Simulation summary

We ran optB88-vdW on TiTaNbC3 in P-3m1 (P-3m1-ordered, unlike-pair fraction 0%) and found that its formation energy is -0.83 eV per atom.
When RuCu4Al7 in Pmmm is calculated with DFT (PBE), the cell parameter a is 4.218 Å, the cell length b is 5.071 Å, the unit-cell edge length c is 9.084 Å, the D_calc is 4.650 g cm⁻³ and the mean nearest-neighbour distance is 2.523 Å.
We ran DFT-LDA on Ni3Sn2Sb2 in C2/m (uniaxial [001] strain of -3%) and found that its cell parameter a is 12.09 Å, its cell length b is 4.053 Å, its unit-cell edge length c is 5.014 Å, its D_calc is 9.101 g cm⁻³, its mean nearest-neighbour distance is 2.526 Å and its minimum first-shell coordination distance d_min of Ni is 2.465 Å.
We ran SevenNet-l3i5 (machine-learned potential) on RbAgI2 in P-3m1 and found that its formation energy is -0.90 eV per atom.